Calculated properties

In3TaO7 in P-1 / r2SCAN / n(In 5s) per atom summed over filled states: 0.6 / centre of gravity of the occupied In 5s states with respect to the top of the valence band: -4.73 eV / n(In 5p) per atom summed over filled states: 0.7 / centre of gravity of the occupied In 5p states with respect to the top of the valence band: -3.07 eV / n(Ta 5d) per atom summed over filled states: 2.3 / centre of gravity of the occupied Ta 5d states with respect to the top of the valence band: -3.87 eV
Fe2Si in P-3m1 / r2SCAN / n(Fe 3d) per atom summed over filled states: 7.0 / barycentre of the filled part of the Fe 3d band referenced to the Fermi energy: -2.37 eV / n(Si 3p) per atom summed over filled states: 3.0 / barycentre of the filled part of the Si 3p band referenced to the Fermi energy: -5.01 eV
Ga1 S4 Sc6 in Cmcm, no. 63 / r2SCAN / n(Sc 3d) per atom summed over filled states: 1.9 / barycentre of the filled part of the Sc 3d band referenced to the Fermi energy: -2.76 eV / n(Ga 4s) per atom summed over filled states: 1.3 / barycentre of the filled part of the Ga 4s band referenced to the Fermi energy: -6.34 eV / n(Ga 4p) per atom summed over filled states: 2.8 / barycentre of the filled part of the Ga 4p band referenced to the Fermi energy: -1.75 eV
C32H34B2N4O4 in P-1, no. 2 / r²SCAN+rVV10 / n(O 2p) per atom summed over filled states: 4.9 / centre of gravity of the occupied O 2p states with respect to the top of the valence band: -4.57 eV / n(N 2p) per atom summed over filled states: 3.4 / centre of gravity of the occupied N 2p states with respect to the top of the valence band: -4.12 eV
KPd(SO4)2 in C2/m / r2SCAN / n(K 3p) per atom summed over filled states: 6.0 / centre of gravity of the occupied K 3p states with respect to the top of the valence band: -11.41 eV / n(Pd 4d) per atom summed over filled states: 8.1 / centre of gravity of the occupied Pd 4d states with respect to the top of the valence band: -2.87 eV / n(S 3p) per atom summed over filled states: 1.2 / centre of gravity of the occupied S 3p states with respect to the top of the valence band: -6.78 eV
Rb6ZnTe4 in P63mc / r²SCAN+rVV10 / n(Te 5p) per atom summed over filled states: 5.3 / centre of gravity of the occupied Te 5p states with respect to the top of the valence band: -0.76 eV
Cl5 O1 Re1 Tl2 in I4mm, no. 107 / r²SCAN+rVV10 / n(Tl 6s) per atom summed over filled states: 2.0 / centre of gravity of the occupied Tl 6s states with respect to the top of the valence band: -4.24 eV / n(Tl 6p) per atom summed over filled states: 0.5 / centre of gravity of the occupied Tl 6p states with respect to the top of the valence band: -3.81 eV / n(Re 5d) per atom summed over filled states: 4.8 / centre of gravity of the occupied Re 5d states with respect to the top of the valence band: -4.31 eV
Bi1 O4 Re1 in Cmcm, no. 63 / r2SCAN / n(Bi 6s) per atom summed over filled states: 1.8 / barycentre of the filled part of the Bi 6s band referenced to the Fermi energy: -10.64 eV / n(Bi 6p) per atom summed over filled states: 1.3 / barycentre of the filled part of the Bi 6p band referenced to the Fermi energy: -5.93 eV / n(Re 5d) per atom summed over filled states: 4.4 / barycentre of the filled part of the Re 5d band referenced to the Fermi energy: -5.36 eV
In1 S2 Ti1 in R-3m, no. 166 / r2SCAN / n(In 5s) per atom summed over filled states: 1.4 / barycentre of the filled part of the In 5s band referenced to the Fermi energy: -4.60 eV / n(In 5p) per atom summed over filled states: 1.5 / n(Ti 3d) per atom summed over filled states: 2.7 / barycentre of the filled part of the Ti 3d band referenced to the Fermi energy: -3.53 eV / n(S 3p) per atom summed over filled states: 4.6
Br6 Rb2 Si1 in Fm-3m, no. 225 / r²SCAN+rVV10 / n(Rb 4p) per atom summed over filled states: 6.0 / centre of gravity of the occupied Rb 4p states with respect to the top of the valence band: -9.39 eV / n(Si 3p) per atom summed over filled states: 2.2 / n(Br 4p) per atom summed over filled states: 5.4 / centre of gravity of the occupied Br 4p states with respect to the top of the valence band: -1.69 eV
Ba1 S16 Ti8 in P-3m1, no. 164 / r²SCAN+rVV10 / n(Ba 5p) per atom summed over filled states: 6.0 / barycentre of the filled part of the Ba 5p band referenced to the Fermi energy: -13.78 eV / n(Ti 3d) per atom summed over filled states: 2.6 / n(S 3p) per atom summed over filled states: 4.6 / barycentre of the filled part of the S 3p band referenced to the Fermi energy: -3.57 eV
Au5 Ba8 Ge1 in I-4, no. 82 / r2SCAN / n(Ba 5p) per atom summed over filled states: 6.0 / barycentre of the filled part of the Ba 5p band referenced to the Fermi energy: -14.38 eV / n(Au 5d) per atom summed over filled states: 9.9 / barycentre of the filled part of the Au 5d band referenced to the Fermi energy: -4.70 eV / n(Ge 4s) per atom summed over filled states: 1.8 / barycentre of the filled part of the Ge 4s band referenced to the Fermi energy: -7.35 eV
F4 Na1 Y1 in P4/mmm, no. 123 / r2SCAN / n(Y 4d) per atom summed over filled states: 0.9 / centre of gravity of the occupied Y 4d states with respect to the top of the valence band: -2.40 eV / n(F 2p) per atom summed over filled states: 5.6 / centre of gravity of the occupied F 2p states with respect to the top of the valence band: -1.52 eV
Au2 In2 Sn1 in Cmcm, no. 63 / r2SCAN / n(Sn 5s) per atom summed over filled states: 1.6 / barycentre of the filled part of the Sn 5s band referenced to the Fermi energy: -6.90 eV / n(Sn 5p) per atom summed over filled states: 2.5 / barycentre of the filled part of the Sn 5p band referenced to the Fermi energy: -3.23 eV
Cs4 Eu1 F12 Mg3 in R-3m, no. 166 / r2SCAN / n(Cs 5p) per atom summed over filled states: 5.9 / centre of gravity of the occupied Cs 5p states with respect to the top of the valence band: -11.04 eV / n(Eu 5d) per atom summed over filled states: 0.7 / centre of gravity of the occupied Eu 5d states with respect to the top of the valence band: -8.40 eV / n(Eu 4f) per atom summed over filled states: 7.0 / centre of gravity of the occupied Eu 4f states with respect to the top of the valence band: -0.06 eV
O4 S1 Si1 Y2 in Pbcm, no. 57 / r2SCAN / n(Y 4d) per atom summed over filled states: 1.3 / centre of gravity of the occupied Y 4d states with respect to the top of the valence band: -4.79 eV / n(Si 3p) per atom summed over filled states: 0.9 / centre of gravity of the occupied Si 3p states with respect to the top of the valence band: -6.83 eV / n(O 2p) per atom summed over filled states: 5.0 / centre of gravity of the occupied O 2p states with respect to the top of the valence band: -5.24 eV
Al1 Ga10 Mg6 in P-31m, no. 162 / r2SCAN / n(Ga 4s) per atom summed over filled states: 1.4 / barycentre of the filled part of the Ga 4s band referenced to the Fermi energy: -5.73 eV / n(Ga 4p) per atom summed over filled states: 2.4 / barycentre of the filled part of the Ga 4p band referenced to the Fermi energy: -3.41 eV / n(Al 3p) per atom summed over filled states: 2.3 / barycentre of the filled part of the Al 3p band referenced to the Fermi energy: -3.80 eV
Ag8 Ge1 Te6 in P1, no. 1 / r²SCAN+rVV10 / n(Ag 4d) per atom summed over filled states: 9.9 / centre of gravity of the occupied Ag 4d states with respect to the top of the valence band: -4.16 eV / n(Ge 4s) per atom summed over filled states: 1.4 / centre of gravity of the occupied Ge 4s states with respect to the top of the valence band: -9.62 eV / n(Ge 4p) per atom summed over filled states: 2.5 / n(Te 5s) per atom summed over filled states: 1.8
C4H8Br2N4 in P21/c, no. 14 / r²SCAN+rVV10 / n(Br 4p) per atom summed over filled states: 5.4 / centre of gravity of the occupied Br 4p states with respect to the top of the valence band: -1.03 eV
Mo1 O8 Rb1 V2 in P-1, no. 2 / r²SCAN+U / n(O 2p) per atom summed over filled states: 4.8 / centre of gravity of the occupied O 2p states with respect to the top of the valence band: -3.38 eV
B2 Ca2 O5 in P21/c, no. 14 / r2SCAN / n(B 2p) per atom summed over filled states: 1.1 / centre of gravity of the occupied B 2p states with respect to the top of the valence band: -4.18 eV / n(O 2p) per atom summed over filled states: 5.1 / centre of gravity of the occupied O 2p states with respect to the top of the valence band: -2.42 eV
LiTlTiO3 in Cmcm / r2SCAN / n(Tl 6s) per atom summed over filled states: 1.8 / centre of gravity of the occupied Tl 6s states with respect to the top of the valence band: -3.45 eV / n(Tl 6p) per atom summed over filled states: 0.6 / centre of gravity of the occupied Tl 6p states with respect to the top of the valence band: -3.35 eV / n(Ti 3d) per atom summed over filled states: 2.1 / centre of gravity of the occupied Ti 3d states with respect to the top of the valence band: -3.47 eV
Sb7 Ti10 in P-31m, no. 162 / r2SCAN / n(Ti 3d) per atom summed over filled states: 3.1 / barycentre of the filled part of the Ti 3d band referenced to the Fermi energy: -1.77 eV / n(Sb 5s) per atom summed over filled states: 1.5 / barycentre of the filled part of the Sb 5s band referenced to the Fermi energy: -10.60 eV / n(Sb 5p) per atom summed over filled states: 3.7 / barycentre of the filled part of the Sb 5p band referenced to the Fermi energy: -4.06 eV
Er1 S6 Sb2 Tl3 in C2/m, no. 12 / r²SCAN+rVV10 / n(Tl 6s) per atom summed over filled states: 1.9 / centre of gravity of the occupied Tl 6s states with respect to the top of the valence band: -4.51 eV / n(Tl 6p) per atom summed over filled states: 1.0 / n(Er 5d) per atom summed over filled states: 1.8 / n(Sb 5s) per atom summed over filled states: 1.9 / centre of gravity of the occupied Sb 5s states with respect to the top of the valence band: -7.81 eV